{"formula": "W5O12", "sg": "P21", "xc": "r2SCAN", "remark": "the magnetic order is undecided", "net moment [μB/atom]": 0.04}
{"formula": "scandium rhodium silicide ScRh4Si2", "sg": "No. 62", "xc": "r2SCAN", "net moment [μB/atom]": 0.00}
{"formula": "Ca4Hf3GeO12", "sg": "No. 2", "xc": "r2SCAN", "net moment [μB/atom]": 0.00}
{"formula": "Co3Si5Sb", "sg": "No. 164", "xc": "r2SCAN", "net moment [μB/atom]": 0.00}
{"formula": "tungsten manganese germanide W2Mn3Ge", "sg": "No. 194", "xc": "r2SCAN", "net moment [μB/atom]": 0.00}
{"formula": "magnesium indium fluoride MgInF3", "sg": "No. 221", "xc": "r2SCAN+rVV10", "net moment [μB/atom]": 0.00}
{"formula": "intermetallic Fe5Co4Al", "sg": "No. 99", "xc": "r2SCAN", "remark": "the magnetic order is undecided", "net moment [μB/atom]": 0.00}
{"formula": "BeGeN2", "sg": "No. 26", "xc": "r2SCAN", "net moment [μB/atom]": 0.00}